Computed values

crystal	symmetry	functional	result
HgO7P2Pd	C2/c, monoclinic	r2SCAN	nearest neighbours (P–O) 1.52 Å; nearest neighbours (Pd–O) 2.00 Å; nearest neighbours (Hg–O) 2.06 Å
Ba3Cu3Zn8	Immm, orthorhombic	r2SCAN	nearest neighbours (Cu–Zn) 2.44 Å; nearest neighbours (Zn–Zn) 2.47 Å; nearest neighbours (Ba–Cu) 3.15 Å; nearest neighbours (Ba–Zn) 3.40 Å
KMgScTe3	P21/m, monoclinic	r2SCAN+rVV10	nearest neighbours (Mg–Te) 2.70 Å; nearest neighbours (Sc–Te) 2.86 Å; nearest neighbours (K–Te) 3.48 Å
ClO8ScTc2	P-3m1, trigonal	r2SCAN	nearest neighbours (Tc–O) 1.69 Å; nearest neighbours (Sc–O) 2.23 Å; nearest neighbours (Sc–Cl) 2.66 Å
Rb8SnO6	P63cm	r2SCAN+rVV10	nearest neighbours (Sn–O) 1.97 Å; nearest neighbours (Rb–O) 2.75 Å
HoN4PmTb2	P2/m, monoclinic	r2SCAN	nearest neighbours (Tb–N) 2.45 Å; nearest neighbours (Ho–N) 2.47 Å; nearest neighbours (Pm–N) 2.50 Å
A15 PtV3	Pm-3n, cubic	r2SCAN	nearest neighbours (V–V) 2.40 Å; nearest neighbours (V–Pt) 2.68 Å
AsIn3SSe2	Pmn21, orthorhombic	r2SCAN+rVV10	nearest neighbours (In–S) 2.50 Å; nearest neighbours (In–Se) 2.52 Å; nearest neighbours (In–As) 2.59 Å
GaSb6Ti10	P-31m, trigonal	r2SCAN	nearest neighbours (Ti–Ga) 2.56 Å; nearest neighbours (Ti–Ti) 2.75 Å; nearest neighbours (Ti–Sb) 2.76 Å
Ge6La3N11	P4bm, tetragonal	r2SCAN	nearest neighbours (Ge–N) 1.79 Å; nearest neighbours (La–N) 2.47 Å
Pd7SnBi2As2	I4/mmm	r2SCAN	nearest neighbours (Pd–As) 2.43 Å; nearest neighbours (Pd–Bi) 2.80 Å; nearest neighbours (Pd–Sn) 2.80 Å
ordered Hf0.5Zr0.5Nb7	Cmmm, orthorhombic	r2SCAN	nearest neighbours (Nb–Nb) 2.74 Å; nearest neighbours (Hf–Nb) 2.93 Å; nearest neighbours (Zr–Nb) 2.93 Å
Ba5Si4	C2/m, monoclinic	r2SCAN	nearest neighbours (Si–Si) 2.46 Å; nearest neighbours (Ba–Si) 3.41 Å
Br3IrLa3	I4132, cubic	r2SCAN+rVV10	nearest neighbours (La–Ir) 2.86 Å; nearest neighbours (La–Br) 3.16 Å
ordered Hf0.5Ti0.5Si	P21/m, monoclinic	r2SCAN	nearest neighbours (Si–Si) 2.41 Å; nearest neighbours (Ti–Si) 2.60 Å; nearest neighbours (Hf–Si) 2.65 Å
KPtSn3	I4mm, tetragonal	r2SCAN	nearest neighbours (Pt–Sn) 2.62 Å; nearest neighbours (K–Sn) 3.59 Å